Computed values

- free-standing (111) slab of nonpolar orthorhombic (Pbcn) HfO2 with 4 cation layers, hkl relative to a 4.9 Å × 5.7 Å × 5.2 Å cell, unpassivated: r²SCAN+rVV10 (remark: not checked against measurements; it may have no barrier to the lower form; only metastable) mean bond length of O bound to 2 cations (at the surface) 1.98 Å, mean Bader charge of O bound to 2 cations (at the surface) -1.26 e, mean bond length of O bound to 3 cations (at the surface) 2.12 Å, mean Bader charge of O bound to 3 cations (at the surface) -1.35 e